Q: What does r2SCAN ΔSCF on r2SCAN+rVV10 geometries give for a surface W atom (bonded to 10 W, and to 2 Cl of the adsorbate; 0.1 Å above the adsorbate-free surface's top heavy atom) beside reacted InCl3 (split into In (on W) and 3 × Cl (on W)) on adsorbate-free W(110) (adsorbed at a surface density of 0.88 × 10¹⁴ per cm²) (remark: its lab check passed, but had no case like this; other products may be lower)?
A: The core-level W 4f7/2 binding energy (from the Fermi level, calibrated to one measured line) is 31.38 eV, the core-level W 4f7/2 binding-energy shift (relative to the substrate's own line) is -0.01 eV, the initial-state part of the W 4f7/2 shift (relative to the substrate's own line) is 0.22 eV and the final-state (screening) part of the W 4f7/2 shift (relative to the substrate's own line) is -0.23 eV.